(101) face of α-cristobalite (SiO2) bearing 4.9 single silanols (≡Si–OH) per square nanometre, reaction O-SiF3* + H2O → O-SiF2(OH)* + HF (co-reactant's ligand exchange; following O-H* + SiF4 → O-SiF3* + HF; the grafted Si is bonded to one O of the surface), A_cell = 1.63 nm² by HSE06-D3(BJ)//r2SCAN+rVV10 with a ωB97M-V cluster correction (remark: r2SCAN+rVV10 missed its lab check on barriers; a higher saddle may lie on the way) => activation energy from the adsorbed state 0.95 eV, ETS relative to the separated reactants 0.22 eV, back-reaction barrier from the surface-bound products 0.72 eV, overall barrier Eb (biggest climb from any state to a downstream state, up to and including desorption) 0.95 eV
otherwise H-covered Si(001)-2×1, reaction F* + H* → HF(g) (recombinative desorption) at facing atoms of two dimer rows (Si-F and Si-H), 2.36 nm² cell by HSE06-D3(BJ)//r2SCAN+rVV10 with a ωB97M-V cluster correction (remark: r2SCAN+rVV10 missed its lab check on barriers) => activation energy Ea 3.54 eV, back-reaction barrier from the surface-bound products 0.03 eV